| Crystal | Symmetry | System | Method | Remark | Result |
|---|---|---|---|---|---|
| alpha-Al2O3 | R-3c | point defect C_i, in its lowest form at each charge | HSE06 | a doubtful state; not checked against measurements | relaxation volume for q = -1, E_F at the VBM 12.9 Å3; defect relaxation volume in charge state -1 at E_F = E_CBM 4.7 Å3 |
| Sr on the Pb site at the 180° ferroelectric domain wall on the (110) plane in tetragonal PbTiO3 | - | with a and b clamped to SrTiO3, charge 0, defect at (0, 0, 0) of the non-polar parent's cell, one defect per 91 Å² of wall | LDA on r2SCAN+rVV10 geometries | not checked against measurements | E_b to the domain wall (positive if attractive) 0.083 eV; magnitude of the defect energy difference between the two domains 0.001 eV |
| fluorinated (-111) surface of monoclinic HfO2 with 18.3 F atoms per nm² | - | reaction Hf(CH3COO)* + F* + CH3COOH(g) → Hf(CH3COO)2* + HF(g) at a top Hf atom (originally bonded to 6 F; already out on the surface, 6.3 Å from its lattice site), in a rebuilt form of the surface, 1.31 nm² cell | rev-vdW-DF2//r2SCAN+rVV10 | not checked against measurements; the surface has many rebuilt forms, and lower ones may exist; the surface is metastable, as it has a lower form | ΔE of ligand uptake -0.20 eV |
| rutile O2Ti | - | point defect Cu_Ti, net spin 2 μB at charge -1 and 1 μB at charge -2 | HSE06 | depends on the cell's size; from an extrapolated curve; such barriers missed their lab check, and real ones can be far lower | classical electron-capture energy barrier from the crossing of the configuration-coordinate curves, initial charge -1 1.34 eV |
| gaseous SiF3(NEtMe) | - | name: (ethylmethylamino)trifluorosilane | G0W0@ωB97X-D3(BJ)//ωB97X-D3(BJ) | - | BE of occupied level 7 (levels counted from the highest, degeneracies grouped) 15.3 eV; BE of occupied level 8 (levels counted from the highest, degeneracies grouped) 15.6 eV; BE of occupied level 9 (levels counted from the highest, degeneracies grouped) 15.9 eV; BE of occupied level 10 (levels counted from the highest, degeneracies grouped) 16.5 eV; BE of occupied level 11 (levels counted from the highest, degeneracies grouped) 16.6 eV; BE of occupied level 12 (levels counted from the highest, degeneracies grouped) 17.8 eV |
| O-vacancy defect near the interface of an amorphous La2O3 film on amorphous SiO2 | - | 6.1 Å into the amorphous La2O3 from interface 1, total charge +2, reaction: H in the O vacancy + H on a nearby anion → the vacancy + H2 | HSE06 | one path at one site in one model; the end is hardly a minimum; not checked against measurements | reverse barrier 0.02 eV; E_FS − E_IS 1.18 eV |
| Si2N2O (amorphous, surface groups per nm²: 1.7 NH2, 3.4 OH, 3.4 NH) | - | etch step (*O)SiF3 + H2O(g) → *OH + SiF3(OH)(g) (H2O breaking the last Si-O back bond; once the site has reacted with 2 HF; the site also has a dative bond to *NH2), at the Si that starts bonded to F at 1.64, F at 1.64, F at 1.67, N at 1.74 and O at 1.77 Å, whose 1.77 Å bond breaks, 1.18 nm² cell | HSE06-D3(BJ)//r2SCAN+rVV10 | not checked against measurements; one patch of a glass that a learned potential made; one site of one small amorphous model; the reference surface relaxed to a lower form; the surface is metastable, as it has a lower form | binding energy of the reactant to the surface (negative if bound) -0.53 eV; rxn energy (sep. reactants → sep. products, best site found) 0.04 eV |
| OH-terminated α-cristobalite SiO2(101), 4.9 single SiOH/nm² | - | reaction O-H* + O-ZrCl3* → (O)2ZrCl2* + HCl (later ligand exchange; following O-H* + ZrCl4 → O-ZrCl3* + HCl; the grafted Zr is bonded to one O and one OH of the surface), 1.63 nm² cell | transition-state theory on RPBE//r2SCAN+rVV10 | r2SCAN+rVV10 missed its lab check on barriers | log10[k(100 °C)/s⁻¹] 6.5; log10[k(200 °C)/s⁻¹] 7.9; log10[k(300 °C)/s⁻¹] 8.8; log10[k(400 °C)/s⁻¹] 9.4 |
| ZrSi2 | Cmcm | interstitial Nb | r²SCAN | - | Bader charge on Nb 0.18 e; Nb site moment, m(Nb) 0 μB; defect relaxation volume 29.3 Å3; d_min(Nb-Si) 2.38 Å; d_min(Nb-Zr) 2.89 Å |
| clean (100) surface of silicon with buckled dimers in a p(2×2) arrangement | - | one impact of a neutral 25 eV Kr atom, incident along the normal, on a line that passes 1.79 Å from Si at the top and 0.84 Å from Si 1.4 Å below the top, slab at 0 K, at the moment of the greatest force on the projectile | r2SCAN molecular dynamics | one trajectory, not a mean | force on the incident particle 12.8 eV/Å; distance from the impinging particle to its closest silicon neighbor 2.00 Å; depth of the projectile relative to the highest host atom (positive below, negative above) 0.02 Å; instantaneous projectile kinetic energy 13.67 eV |
| hydroxylated monoclinic HfO2(-111), with 2.3 terminal OH and 2.3 bridging OH per nm² | - | C atom (in C8H10O2Ru; bonded to 3 H and C; one of 2 alike) of the adsorbed product of the step Ru(dmbd)(CO)3 → Ru(dmbd)(CO)2* + CO (dmbd = 2,3-dimethylbutadiene), coverage 0.76 per nm² | HSE06 ΔSCF on r2SCAN+rVV10 geometries | its lab check passed, but had no case like this; the product may have lower forms | binding energy E_b of the carbon 1s level with respect to the vacuum level of the surface without adsorbates (calibrated to one measured line) 289.78 eV |
| ordered In0.25Al0.75P | P-43m | point defect N_i, an ordered alloy | DD-RSH-CAM | a lower state may be missing; a charge may not be stable; this method missed its lab check | highest thermodynamically stable charge state 2 e |
| gas-phase reaction MoCp2 + SiH(OSiH3)3 → MoH(Si(OSiH3)3)Cp2 | - | second reactant: a molecular model of a hydride; surface modeled: silica | ωB97X-D3(BJ) | - | Hirshfeld charge of the molybdenum atom in the product 0.32 e |
| single Zr atom on S-deficient freestanding monolayer 1T-SnS2, one S atom removed from the top surface | - | - | RPBE on r2SCAN+rVV10 geometries | the same calculation in r2SCAN+rVV10 missed its lab check; a lower state that displaces an atom of the sheet isn't counted | lowest-energy-site energy with respect to an adatom on the pristine monolayer -2.27 eV |
| β-N4Si3 | P63/m | (V_N + C_N) complex, on the N site with 3 Si neighbours at a mean 1.73 Å and the N site with 3 Si neighbours at a mean 1.74 Å, net spin 0 μB at charge +2 and 1 μB at charge +1, in a metastable form at charge +1 | HSE06 | one charge is never the lowest (negative U); such energies were too low in their lab check | vertical PL energy, conduction band electron captured by the defect at q = +2 2.21 eV; vertical optical ionization energy, hole to the valence band, initial charge state +2 3.56 eV |
| 4H-SiC | P63mc | Se on C's site, 4H polytype, charge +1, spin 1/2, on the hexagonal site of C, about Cs symmetry, nucleus: Se with 4 Si at 2.24 to 2.35 Å, part of the defect, 2.35 Å from the atom with the most spin | PBEsol on HSE06 geometries | - | integrated spin magnetization in the atom's Voronoi volume 0.021 electrons |